Formula & Symmetry & Theory & Result \\
\hline
ζ-Cu$_{10}$Sb$_3$ & - & r²SCAN & electrons per atom (filled shells, Cu 3d) 9.8; band centre from the Fermi level (filled shells, Cu 3d) -3.41 eV; electrons per atom (filled shells, Sb 5s) 1.7; band centre from the Fermi level (filled shells, Sb 5s) -10.27 eV; electrons per atom (filled shells, Sb 5p) 4.0; band centre from the Fermi level (filled shells, Sb 5p) -4.48 eV \\
ScHf$_2$Ag & Pmma & r²SCAN & electrons per atom (filled shells, Sc 3d) 1.8; band centre from the Fermi level (filled shells, Sc 3d) -1.50 eV; electrons per atom (filled shells, Hf 5d) 3.1; band centre from the Fermi level (filled shells, Hf 5d) -1.68 eV; electrons per atom (filled shells, Ag 4d) 9.7; band centre from the Fermi level (filled shells, Ag 4d) -5.31 eV \\
MnAu$_4$Bi & P4/mmm & r²SCAN & electrons per atom (filled shells, Mn 3d) 5.4; band centre from the Fermi level (filled shells, Mn 3d) -3.49 eV; electrons per atom (filled shells, Au 5d) 9.7; band centre from the Fermi level (filled shells, Au 5d) -4.62 eV; electrons per atom (filled shells, Bi 6s) 2.0; band centre from the Fermi level (filled shells, Bi 6s) -11.06 eV \\
Y$_4$Au$_9$Al$_{13}$ & P-6m2 & r²SCAN & electrons per atom (filled shells, Y 4d) 2.1; band centre from the Fermi level (filled shells, Y 4d) -2.48 eV; electrons per atom (filled shells, Au 5d) 9.5; band centre from the Fermi level (filled shells, Au 5d) -6.01 eV; electrons per atom (filled shells, Al 3p) 2.4; band centre from the Fermi level (filled shells, Al 3p) -3.88 eV \\
BaPt$_2$Cu & R3m & r²SCAN & electrons per atom (filled shells, Ba 5p) 6.0; band centre from the Fermi level (filled shells, Ba 5p) -13.99 eV; electrons per atom (filled shells, Pt 5d) 9.2; band centre from the Fermi level (filled shells, Pt 5d) -3.30 eV; electrons per atom (filled shells, Cu 3d) 9.8; band centre from the Fermi level (filled shells, Cu 3d) -2.92 eV \\
Zr$_3$Mn$_2$Pt & P4/mmm & r²SCAN & electrons per atom (filled shells, Zr 4d) 3.2; band centre from the Fermi level (filled shells, Zr 4d) -2.17 eV; electrons per atom (filled shells, Mn 3d) 5.6; band centre from the Fermi level (filled shells, Mn 3d) -2.61 eV; electrons per atom (filled shells, Pt 5d) 8.9; band centre from the Fermi level (filled shells, Pt 5d) -4.11 eV \\
Ca$_5$InGa$_2$ & I4/mcm & r²SCAN & electrons per atom (filled shells, Ga 4p) 3.2; band centre from the Fermi level (filled shells, Ga 4p) -1.38 eV \\
KCeCuTe3 & Cmcm & r2SCAN+rVV10 & electrons per atom (filled shells, K 3p) 6.0; band centre from the valence band top (filled shells, K 3p) -13.85 eV; electrons per atom (filled shells, Ce 5d) 2.3; electrons per atom (filled shells, Ce 4f) 1.1; band centre from the valence band top (filled shells, Ce 4f) -0.61 eV; electrons per atom (filled shells, Cu 3d) 9.8 \\
In2Ga4Bi & P2/m & r²SCAN & electrons per atom (filled shells, Ga 4p) 1.8; band centre from the Fermi level (filled shells, Ga 4p) -4.06 eV; electrons per atom (filled shells, Bi 6s) 1.8; band centre from the Fermi level (filled shells, Bi 6s) -10.75 eV; electrons per atom (filled shells, Bi 6p) 3.0; band centre from the Fermi level (filled shells, Bi 6p) -2.85 eV \\
Mg$_3$NiPd$_{12}$ & P4/mmm & r²SCAN & electrons per atom (filled shells, Ni 3d) 8.7; band centre from the Fermi level (filled shells, Ni 3d) -1.93 eV; electrons per atom (filled shells, Pd 4d) 9.4; band centre from the Fermi level (filled shells, Pd 4d) -2.64 eV \\
Li$_2$ZrCl$_6$ & P-31c & r2SCAN+rVV10 & electrons per atom (filled shells, Zr 4d) 2.4; electrons per atom (filled shells, Cl 3p) 5.5; band centre from the valence band top (filled shells, Cl 3p) -1.42 eV \\
Na$_4$AgF$_5$ & Immm & r²SCAN & electrons per atom (filled shells, Ag 4d) 9.9; band centre from the valence band top (filled shells, Ag 4d) -1.54 eV; electrons per atom (filled shells, F 2p) 5.8; band centre from the valence band top (filled shells, F 2p) -3.71 eV \\
Cr$_4$ZnAlC$_2$ & P-6m2 & r²SCAN & electrons per atom (filled shells, C 2p) 3.2; band centre from the Fermi level (filled shells, C 2p) -4.94 eV \\
Rb$_2$YInI$_6$ & R3 & r2SCAN+rVV10 & electrons per atom (filled shells, Rb 4p) 6.0; band centre from the valence band top (filled shells, Rb 4p) -10.75 eV; electrons per atom (filled shells, Y 4d) 1.8; electrons per atom (filled shells, In 5s) 1.9; band centre from the valence band top (filled shells, In 5s) -2.61 eV; electrons per atom (filled shells, In 5p) 1.0 \\
HfGe$_2$F$_8$ & C2/m & r2SCAN+rVV10 & electrons per atom (filled shells, Hf 5d) 1.4; band centre from the valence band top (filled shells, Hf 5d) -4.83 eV; electrons per atom (filled shells, Ge 4s) 1.7; band centre from the valence band top (filled shells, Ge 4s) -3.52 eV; electrons per atom (filled shells, Ge 4p) 0.9; band centre from the valence band top (filled shells, Ge 4p) -3.56 eV \\
YTa$_2$Ga$_2$ & I4/mmm & r²SCAN & electrons per atom (filled shells, Ga 4p) 2.4; band centre from the Fermi level (filled shells, Ga 4p) -2.33 eV \\
Bi$_2$CoPtO$_8$ & Cmmm & r2SCAN+U & electrons per atom (filled shells, Pt 5d) 7.5; band centre from the Fermi level (filled shells, Pt 5d) -3.99 eV; electrons per atom (filled shells, O 2p) 4.9; band centre from the Fermi level (filled shells, O 2p) -3.56 eV \\
Cd$_2$ScTaO$_6$ & P2$_1$/c & r²SCAN & electrons per atom (filled shells, Cd 4d) 10; band centre from the valence band top (filled shells, Cd 4d) -6.34 eV; electrons per atom (filled shells, Sc 3d) 1.2; band centre from the valence band top (filled shells, Sc 3d) -2.63 eV; electrons per atom (filled shells, Ta 5d) 2.4; band centre from the valence band top (filled shells, Ta 5d) -3.52 eV \\
Hf$_2$Co$_3$Ga & P6$_3$/mmc & r²SCAN & electrons per atom (filled shells, Ga 4p) 2.8; band centre from the Fermi level (filled shells, Ga 4p) -3.39 eV \\
La$_4$MgAgZn$_2$ & R-3m & r²SCAN & electrons per atom (filled shells, La 5d) 2.6; band centre from the Fermi level (filled shells, La 5d) -1.45 eV; electrons per atom (filled shells, La 4f) 0.1; band centre from the Fermi level (filled shells, La 4f) -0.96 eV; electrons per atom (filled shells, Ag 4d) 9.7; band centre from the Fermi level (filled shells, Ag 4d) -5.22 eV \\
K4MnMo3O12 & P-1 & r2SCAN+U & electrons per atom (filled shells, O 2p) 4.9; band centre from the valence band top (filled shells, O 2p) -3.21 eV \\
Mg$_3$W$_2$Al$_{18}$ & Fd-3m & r²SCAN & electrons per atom (filled shells, W 5d) 5.6; band centre from the Fermi level (filled shells, W 5d) -3.09 eV; electrons per atom (filled shells, Al 3p) 2.2; band centre from the Fermi level (filled shells, Al 3p) -4.27 eV \\
PuBrF$_2$ & Cmcm & r2SCAN+U & electrons per atom (filled shells, F 2p) 5.5; band centre from the valence band top (filled shells, F 2p) -5.76 eV \\
C$_{10}$H$_8$Br$_2$Cl$_2$N$_2$Pt & P-1 & r2SCAN+rVV10 & electrons per atom (filled shells, N 2p) 3.4; band centre from the valence band top (filled shells, N 2p) -6.21 eV; electrons per atom (filled shells, H 1s) 0.7; band centre from the valence band top (filled shells, H 1s) -6.69 eV; electrons per atom (filled shells, Pt 5d) 8.5; band centre from the valence band top (filled shells, Pt 5d) -1.78 eV \\
BaCoSi$_2$ & R-3m & r²SCAN & electrons per atom (filled shells, Ba 5p) 5.9; band centre from the Fermi level (filled shells, Ba 5p) -13.72 eV; electrons per atom (filled shells, Co 3d) 8.1; band centre from the Fermi level (filled shells, Co 3d) -1.90 eV; electrons per atom (filled shells, Si 3p) 3.2; band centre from the Fermi level (filled shells, Si 3p) -3.64 eV \\
BaMnZnP & P4/nmm & r2SCAN+rVV10 & electrons per atom (filled shells, Ba 5p) 6.0; band centre from the Fermi level (filled shells, Ba 5p) -14.29 eV; electrons per atom (filled shells, Mn 3d) 5.6; band centre from the Fermi level (filled shells, Mn 3d) -3.59 eV; electrons per atom (filled shells, Zn 3d) 10; band centre from the Fermi level (filled shells, Zn 3d) -7.26 eV \\
Tl$_8$Se$_3$Br$_2$ & C2/m & r2SCAN+rVV10 & electrons per atom (filled shells, Tl 6s) 1.8; band centre from the valence band top (filled shells, Tl 6s) -4.74 eV; electrons per atom (filled shells, Tl 6p) 1.1; electrons per atom (filled shells, Se 4p) 4.5; band centre from the valence band top (filled shells, Se 4p) -1.77 eV; electrons per atom (filled shells, Br 4p) 5.3 \\
Zr$_6$RuIn & R-3 & r²SCAN & electrons per atom (filled shells, Zr 4d) 3.1; band centre from the Fermi level (filled shells, Zr 4d) -1.62 eV; electrons per atom (filled shells, Ru 4d) 7.3; band centre from the Fermi level (filled shells, Ru 4d) -2.62 eV; electrons per atom (filled shells, In 5s) 1.1; band centre from the Fermi level (filled shells, In 5s) -6.22 eV \\
Mg$_3$IrPt$_2$ & Cmmm & r²SCAN & electrons per atom (filled shells, Ir 5d) 8.6; band centre from the Fermi level (filled shells, Ir 5d) -2.06 eV; electrons per atom (filled shells, Pt 5d) 9.4; band centre from the Fermi level (filled shells, Pt 5d) -3.24 eV \\
CuC$_2$N$_8$·H$_2$O & C2/c & r²SCAN & electrons per atom (filled shells, Cu 3d) 9.3; band centre from the valence band top (filled shells, Cu 3d) -2.06 eV; electrons per atom (filled shells, C 2p) 2.3; band centre from the valence band top (filled shells, C 2p) -5.96 eV; electrons per atom (filled shells, O 2p) 5.0; band centre from the valence band top (filled shells, O 2p) -4.43 eV \\
KTaBr6 & F-43m & r2SCAN+rVV10 & electrons per atom (filled shells, K 3p) 6.0; band centre from the valence band top (filled shells, K 3p) -12.64 eV; electrons per atom (filled shells, Ta 5d) 3.4; electrons per atom (filled shells, Br 4p) 5.3; band centre from the valence band top (filled shells, Br 4p) -1.76 eV \\
Sc$_2$Sn$_3$Bi & I4$_1$/amd & r²SCAN & electrons per atom (filled shells, Sc 3d) 1.9; band centre from the Fermi level (filled shells, Sc 3d) -1.67 eV; electrons per atom (filled shells, Sn 5s) 1.5; band centre from the Fermi level (filled shells, Sn 5s) -7.23 eV; electrons per atom (filled shells, Sn 5p) 2.8; band centre from the Fermi level (filled shells, Sn 5p) -2.88 eV \\